Computed values

r2SCAN+U run on Cl7 Cs2 Pu2 [Cmmm, #65] finished: band centre from the Fermi level (filled shells, Cl 3p) = -4.98 eV
r2SCAN+rVV10 run on As3 Bi4 Se1 [Pm, #6] finished: band centre from the Fermi level (filled shells, As 4p) = -3.26 eV, electrons per atom (filled shells, Se 4p) = 4.5, band centre from the Fermi level (filled shells, Se 4p) = -3.73 eV
r2SCAN+rVV10 run on Ba1 Te2 Y1 [R3m, #160] finished: band centre from the Fermi level (filled shells, Te 5p) = -3.84 eV
r2SCAN+rVV10 run on NaAgInCl6 [P312] finished: band centre from the Fermi level (filled shells, Cl 3p) = -2.35 eV
r2SCAN meta-GGA run on U2CoC2H [Immm, #71] finished: band centre from the Fermi level (filled shells, C 2p) = -2.66 eV, electrons per atom (filled shells, H 1s) = 1.0, band centre from the Fermi level (filled shells, H 1s) = -6.43 eV
r2SCAN+rVV10 run on La6 P2 S3 Sb1 [C2/m, #12] finished: band centre from the Fermi level (filled shells, Sb 5p) = -2.27 eV, electrons per atom (filled shells, P 3p) = 3.8, band centre from the Fermi level (filled shells, P 3p) = -2.60 eV, electrons per atom (filled shells, S 3p) = 4.6, band centre from the Fermi level (filled shells, S 3p) = -4.41 eV
r2SCAN+rVV10 run on Cr1 In1 Te2 [R-3m, #166] finished: band centre from the Fermi level (filled shells, Te 5s) = -11.90 eV, electrons per atom (filled shells, Te 5p) = 4.5, band centre from the Fermi level (filled shells, Te 5p) = -3.53 eV
r2SCAN+rVV10 run on Sb3 Sn1 Zn3 [R-3, #148] finished: band centre from the Fermi level (filled shells, Sb 5s) = -9.23 eV, electrons per atom (filled shells, Sb 5p) = 4.1, band centre from the Fermi level (filled shells, Sb 5p) = -2.65 eV
r2SCAN meta-GGA run on C1 Te3 Zr3 [P21/m, #11] finished: band centre from the Fermi level (filled shells, Te 5p) = -2.85 eV
r2SCAN+rVV10 run on As1 Bi2 La6 Se3 [C2/m, #12] finished: band centre from the Fermi level (filled shells, Bi 6p) = -2.24 eV, electrons per atom (filled shells, As 4s) = 1.5, band centre from the Fermi level (filled shells, As 4s) = -10.57 eV, electrons per atom (filled shells, As 4p) = 3.8, band centre from the Fermi level (filled shells, As 4p) = -2.63 eV, electrons per atom (filled shells, Se 4p) = 4.5
r2SCAN+rVV10 run on Bi1 Ga2 Sr1 [P21/m, #11] finished: band centre from the Fermi level (filled shells, Bi 6p) = -1.93 eV
r2SCAN meta-GGA run on Se1 Sn1 Ti1 [P4/nmm, #129] finished: band centre from the Fermi level (filled shells, Se 4p) = -3.74 eV
r2SCAN+rVV10 run on Ba1 Bi4 In1 [F-43m, #216] finished: band centre from the Fermi level (filled shells, Bi 6s) = -10.87 eV, electrons per atom (filled shells, Bi 6p) = 3.3, band centre from the Fermi level (filled shells, Bi 6p) = -2.72 eV
r2SCAN+rVV10 run on Na1 Te2 Tl1 [P-6m2, #187] finished: band centre from the Fermi level (filled shells, Te 5p) = -2.36 eV
r2SCAN+rVV10 run on Bi1 Te1 Th1 [P4/nmm, #129] finished: band centre from the Fermi level (filled shells, Th 5f) = -2.10 eV, electrons per atom (filled shells, Te 5s) = 1.7, band centre from the Fermi level (filled shells, Te 5s) = -12.28 eV, electrons per atom (filled shells, Te 5p) = 4.4, band centre from the Fermi level (filled shells, Te 5p) = -4.03 eV
r2SCAN+rVV10 run on As2 Ge1 La4 S1 [P2/m, #10] finished: band centre from the Fermi level (filled shells, Ge 4p) = -0.88 eV, electrons per atom (filled shells, As 4s) = 1.5, band centre from the Fermi level (filled shells, As 4s) = -9.91 eV, electrons per atom (filled shells, As 4p) = 3.8, band centre from the Fermi level (filled shells, As 4p) = -1.97 eV, electrons per atom (filled shells, S 3p) = 4.7